Computed values

carbon (Fd-3m) (under uniaxial compression along [100], all other stress components relaxed) was studied in r²SCAN, where its distance between the C-C neighbours that the load stretches most (at 22% compressive strain) equals 1.505 Å, its distance between the C-C neighbours that the load stretches most (at 24% compressive strain) equals 1.510 Å, its distance between the C-C neighbours that the load stretches most (at 26% compressive strain) equals 1.516 Å, its distance between the C-C neighbours that the load stretches most (at 28% compressive strain) equals 1.525 Å and its distance between the C-C neighbours that the load stretches most (at 30% compressive strain) equals 1.535 Å.